DFT results

Q: What does PBE0-D3(BJ)//ωB97X-D3(BJ) give for the gas-phase ion-pair formation e⁻ + Pd(NH2)(hfac) → Pd(NH2)⁺ + hfac⁻ + e⁻ (hfac: hexafluoroacetylacetonato) (remark: not checked against measurements)?
A: The minimum energy thermochemically required for the reaction at 0 K is 6.91 eV.

Q: What does r²SCAN+rVV10 give for the reaction Br(g) → Br(surface) on Br-covered Rh(100) at a coverage of 10.5 Br atoms/nm², starting from the clean surface (1.15 nm² cell) (remark: this method missed its lab check; a rebuilt layer, which a real surface needn't reach; its electronic state is in doubt; r2SCAN+rVV10's magnetism here may be an artefact)?
A: The mean energy of reaction for building up this coverage from zero is -2.98 eV.

Q: What does r2SCAN meta-GGA give for an O atom (bonded to 2 Ga and 1 Zn; 3.45 Å from the defect) at an O vacancy (charge +2; the missing O was bonded to 1 In, 1 Ga and 2 Zn; nearest metals Ga at 2.5 Å, In at 2.6 Å, Zn at 2.6 Å, Zn at 3.4 Å and Ga at 3.5 Å) in amorphous In-Ga-Zn oxide (In:Ga:Zn = 1:2:1) (remark: not checked against measurements; a learned potential made the glass; without the cell's charged background, about 0.2 eV higher per unit of positive charge; with the core hole its sign may differ)?
A: The initial-state ΔBE(O 1s) vs. the O mean in the defect-free film is 0.35 eV and the O 1s binding energy shift in the initial-state approximation, relative to the same atom without the defect is 0.67 eV.

Task: estimate the HSE06 hybrid DFT result for Cu on Ga's site with added H near the interface of amorphous SiO2 on amorphous InGaZnO4 (2.8 Å into the amorphous InGaZnO4 from interface 1) (remark: one site in one model; includes a wider rearrangement of the stack; not checked against measurements).
Answer: binding energy versus interstitial H 6.0 Å into amorphous InGaZnO<sub>4</sub>, positive if bound, E<sub>F</sub> at the center of the a-InGaZnO<sub>4</sub> band gap 0.19 eV and binding energy (positive if bound) relative to interstitial H 6.0 Å into the amorphous InGaZnO<sub>4</sub>, Fermi level at the CBM of amorphous InGaZnO<sub>4</sub> 0.19 eV

Q: What does harmonic transition-state theory on RPBE//rev-vdW-DF2 give for Cl transfer to the surface (Si<sub>2</sub>Cl<sub>6</sub>* → SiCl<sub>2</sub>SiCl<sub>3</sub>* + Cl*) on the Si-terminated (112) slab of tetragonal MoSi<sub>2</sub> with a preadsorbed Br layer of 4.8 atoms nm⁻² (1.24 nm² cell) (remark: the surface itself rearranges; the layer rearranges into a higher form than its reference, and a lower one may exist; the saddle is mainly another motion than the bond's breaking; may be too fast, as any rise to the separated fragments isn't counted)?
A: The log₁₀ of the reaction probability per gas-surface collision at 300 °C, without blocking by the layer is -36.7.

Task: estimate the rev-vdW-DF2 result for the reaction Al(CH3CH(CH2)CH3)3I* + Cu* → Al(CH3CH(CH2)CH3)2I* + Cu(CH3CH(CH2)CH3)* on Al/Cu-terminated η2-CuAl(001) (axes b < c < a) (remark: DFT didn't follow the whole path).
Answer: transition-state Al–C bond length for the bond being broken 2.29 Å, carbon-copper distance in the activated complex (bond being formed) 3.19 Å, modulus of the imaginary harmonic frequency of the transition structure on a rigid slab 273 1/cm, net Bader charge on the adsorbate in the activated complex -1.57 e and zero-point energy contribution to the forward activation barrier -0.02 eV

Q: What does rev-vdW-DF2 give for Pd_3 on clean Si(100)-p(2×2) with buckled dimers (lowest form found, unreacted with the surface) (remark: the same calculation in r2SCAN+rVV10 missed its lab check; rests on an intact structure that is metastable against reacting with the surface; the flat form isn't level)?
A: The per-atom energy with the bulk metal as zero is 0.00 eV and the per-atom atomisation energy of the adsorbed cluster into gas-phase atoms, leaving the clean slab is 4.02 eV.

Q: What does r²SCAN+rVV10 give for zinc blende Al0.67Sc0.33N with Zn on 8.33% of the cation sites and Hf on 8.33% of the cation sites (stress-free, one quasi-random Al24Sc16Hf4Zn4N48 cell) (remark: the same calculation in HSE06 missed its lab check)?
A: The calculated band-gap energy (counting any defect levels) is 2.22 eV.

Q: What does r²SCAN on rescaled PBEsol geometries give for a free-standing 0.68 nm thick (111) film of Pt (space group Fm-3m) (3 atomic layers, with 7.5 N atoms/nm² adsorbed in an ordered layer on the top face)?
A: The electronic density of states D(E<sub>F</sub>) per atom of the conducting material is 1.19 states/(eV atom).

Q: What does PBE0-D3(BJ)/SMD//B3LYP-D4 with no outer waters and a literature proton hydration energy give for the aqueous [Ni(NH<sub>3</sub>)<sub>4</sub>(H<sub>2</sub>O)<sub>2</sub>]³⁺/²⁺ couple (remark: the same calculation in ωB97M-V/SMD missed its lab check; the method's mean absolute error on like measurements is 0.38 V)?
A: The standard half-cell reduction potential versus SHE is 1.88 V.

Task: estimate the r2SCAN meta-GGA result for C diffusion along the Σ7 (0001) twist grain boundary in hcp Ru (remark: this method missed its lab check).
Answer: E<sub>a</sub> along [3-1-20], with any defect formation energy included 1.89 eV, E<sub>a</sub> along [-15-40], with any defect formation energy included 1.89 eV, minimum activation energy over directions, referenced to bulk diffusion 0.43 eV and E<sub>a</sub>,gb(min) − E<sub>a</sub>,bulk + ΔE<sub>seg</sub> -0.92 eV

Q: What does r²SCAN+rVV10 give for the etch step (*N)2SiF2 + COF2(g) → (*N)SiF3 + *N(COF) (COF2 breaking the Si-N back bond; once the site has reacted with 1 HF; the site also has a dative bond to *NH2) on β-Si<sub>3</sub>N<sub>4</sub>(0001) slab covered with 6.0 F/nm² and 6.0 NH/nm² (1.50 nm² cell)?
A: The zero-point contribution to the activation barrier measured from the adsorbed reactant is -0.02 eV, the ZPE correction to the transition-state energy relative to the separated reactants is 0.00 eV, the ZPE correction to E<sub>ads</sub> (before reaction) is 0.02 eV and the vibrational zero-point correction to the product energy with respect to the infinitely separated reactants is 0.05 eV.